Simulation summary

- rock salt magnesium telluride, +1.5% biaxial strain in the (001) plane: PET-OMAD-S+D3(BJ) (machine-learned potential) strain-induced change in total energy 4.115 meV/atom, mean in-plane stress (negative in compression) 1.710 GPa
- tetragonal Y2RhZn in P4/mmm, No. 123, +3% biaxial strain in the (001) plane, other dimensions held: MACE-MPA-0 (machine-learned potential) strain-induced change in total energy 21.78 meV/atom, mean in-plane stress (negative in compression) 4.988 GPa
- cubic ReSTe in F-43m, No. 216, +1.5% biaxial strain in the (001) plane: SevenNet-0 (machine-learned potential) strain-induced change in total energy 1.501 meV/atom, mean in-plane stress (negative in compression) 0.692 GPa
- wadsleyite (magnesium orthosilicate) in Imma, No. 74, -0.5% uniaxial strain along [001]: rigid-ion Morse (force field) strain-induced change in total energy 0.136 meV/atom, uniaxial normal stress (compression negative) -0.891 GPa
- rutile magnesium fluoride in P42/mnm, No. 136, +1% biaxial strain in the (001) plane: DFT-LDA strain-induced change in total energy 1.309 meV/atom, mean in-plane stress (negative in compression) 1.933 GPa
- trigonal SnSSe in P-3m1, No. 164, -2.4% biaxial strain in the (0001) plane, other dimensions held: PET-OMat-S+D3(BJ) (machine-learned potential) strain-induced change in total energy 14.00 meV/atom, mean in-plane stress (negative in compression) -4.167 GPa
- monoclinic ordered Ge0.5Si0.5O2 in Pc, No. 7, +3% biaxial strain in the (001) plane: CHGNet 0.3.0 (machine-learned potential) strain-induced change in total energy 4.531 meV/atom, mean in-plane stress (negative in compression) 1.526 GPa
- cubic Ce3Tl in Pm-3m, No. 221, +3% biaxial strain in the (001) plane: r2SCAN meta-GGA (remark: doubtful) strain-induced change in total energy 8.845 meV/atom, mean in-plane stress (negative in compression) 2.048 GPa
- Ag3Zn3Sn2 in Pm, -0.5% biaxial strain in the (010) plane: MACE-MPA-0 (machine-learned potential) strain-induced change in total energy 0.119 meV/atom, mean in-plane stress (negative in compression) -0.196 GPa
- BiSb in P21/m, -3% uniaxial strain along [001], other dimensions held: PBE+D3 (remark: doubtful) strain-induced change in total energy 10.33 meV/atom
- orthorhombic CaCdAsI in Pmm2, No. 25, +1% uniaxial strain along [001]: PBE+D4 strain-induced change in total energy 0.106 meV/atom, uniaxial normal stress (compression negative) 0.091 GPa
- tetragonal FeCo3PtNi3 in P4mm, No. 99, +2% uniaxial strain along [001]: PET-OMat-S (machine-learned potential) strain-induced change in total energy 2.058 meV/atom, uniaxial normal stress (compression negative) 2.872 GPa
- trigonal Co4Cu3 in P3m1, No. 156, +1.5% shear strain between [1-100] and [11-20]: PET-OMat-S (machine-learned potential) strain-induced change in total energy 0.565 meV/atom, tangential stress 1.063 GPa
- YbScSi2 in Amm2, +0.75% biaxial strain in the (100) plane: MACE-MPA-0 (machine-learned potential) strain-induced change in total energy 1.008 meV/atom, mean in-plane stress (negative in compression) 1.050 GPa
- orthorhombic Sr2ZnBi2 in Ibam, No. 72, -1.2% uniaxial strain along [001]: SevenNet-l3i5 (machine-learned potential) strain-induced change in total energy 0.500 meV/atom, uniaxial normal stress (compression negative) -0.394 GPa
- rhombohedral ordered Sn0.5Ge0.25Si0.25 in R3m, No. 160, +3.6% biaxial strain in the (0001) plane: DFT (PBE) strain-induced change in total energy 23.64 meV/atom, mean in-plane stress (negative in compression) 3.392 GPa